Computed values

Task: estimate the r2SCAN result for Ag5 In1 Sr12 (Immm).
Answer: nearest neighbours (Ag–Ag) 2.86 Å, nearest neighbours (Sr–Ag) 3.25 Å and nearest neighbours (Sr–In) 3.65 Å

Task: estimate the r2SCAN result for B1 Ga1 Mn1 (Cmmm).
Answer: nearest neighbours (B–B) 1.73 Å, nearest neighbours (Mn–B) 2.18 Å and nearest neighbours (Ga–B) 2.39 Å

Q: What does r2SCAN give for F1 Np2 O4 (R-3m)?
A: The nearest neighbours (Np–O) is 2.24 Å and the nearest neighbours (Np–F) is 2.27 Å.

Task: estimate the r2SCAN result for Na2 S2 Te1 Zr1 (C2/m).
Answer: nearest neighbours (Zr–S) 2.52 Å, nearest neighbours (Na–S) 2.82 Å and nearest neighbours (Na–Te) 2.89 Å

Task: estimate the r2SCAN result for Co3 In16 Zr4 (P4/mmm).
Answer: nearest neighbours (Co–In) 2.44 Å, nearest neighbours (In–In) 2.86 Å and nearest neighbours (Zr–In) 3.13 Å

Q: What does r2SCAN+rVV10 give for Br6 Hg1 K2 Pb1 (R3)?
A: The nearest neighbours (Hg–Br) is 2.77 Å, the nearest neighbours (Pb–Br) is 2.95 Å and the nearest neighbours (K–Br) is 3.23 Å.

Q: What does r2SCAN+rVV10 give for Rb1 S4 Sn1 (P2_1/c)?
A: The nearest neighbours (S–S) is 2.04 Å, the nearest neighbours (Sn–S) is 2.41 Å and the nearest neighbours (Rb–S) is 3.28 Å.

Task: estimate the r2SCAN+rVV10 result for Ba8 Br1 Sb5 (I-4).
Answer: nearest neighbours (Ba–Sb) 3.42 Å and nearest neighbours (Ba–Br) 3.54 Å

Q: What does r2SCAN give for Sb1 Sc5 Si2 (I4/mcm)?
A: The nearest neighbours (Si–Si) is 2.66 Å, the nearest neighbours (Sc–Si) is 2.75 Å and the nearest neighbours (Sc–Sb) is 3.03 Å.

Q: What does r2SCAN give for Ta5Ru4Rh (P4/mmm)?
A: The nearest neighbours (Ta–Ru) is 2.66 Å and the nearest neighbours (Ta–Rh) is 2.81 Å.

Task: estimate the r2SCAN result for As3 Ca2 Ga1 Ni4 (P-4m2).
Answer: nearest neighbours (Ni–As) 2.35 Å, nearest neighbours (Ni–Ga) 2.38 Å and nearest neighbours (Ca–As) 3.07 Å

Task: estimate the r2SCAN result for Bi2 Ir1 Sc6 (P-62m).
Answer: nearest neighbours (Sc–Ir) 2.71 Å and nearest neighbours (Sc–Bi) 3.06 Å